An O atom (neighbours Zn at 1.90 Å (which has 3 O), Zn at 1.96 Å (4 O), In at 2.15 Å (6 O), In at 2.35 Å (6 O)) in amorphous InGaZnO4 (defect-free, quenched sample 8, 1 eV broadening, energy scale calibrated to ZnO's measured peak) was studied in LAK with a full core hole on r2SCAN geometries (remark: not checked against measurements; a learned potential made the glass), where its peak absorption cross section at the oxygen K edge (1st peak out of 4) equals 1.09 Mb, its X-ray absorption cross-section σ at the 2nd of 4 O K-edge peaks equals 0.72 Mb, its σ_abs at the 3rd of 4 O K-edge peaks equals 0.48 Mb and its O K-edge NEXAFS peak height (absolute cross section, 4th of 4 peaks) equals 0.38 Mb.